Calculated properties

α-cristobalite SiO$_2$(101) (4.9 single Si–OH per nm²) modified with HF at 3.7 nm⁻², recoil ejection of HF from the surface, 0 K, 1.63 nm² cell, kick of HF as one unit along the outward surface normal, not covalently bound, F 0.45 Å beneath the topmost atom by DFT-r2SCAN → F-H bond length within the group (before the kick) 1.01 Å, H-O distance at its nearest contact with the surface (before the kick) 1.40 Å, total Bader charge of the group (before the kick) -0.06 e, Bader charge of the kicked F (before the kick) -0.83 e